DFT results

- tetragonal ordered Al0.5In0.5P [P-4m2]: hybrid DFT (HSE06) (remark: doubtful: it includes the strain energy of another functional's geometry) energy of mixing from InP and AlP in the F-43m structure 13.02 meV/atom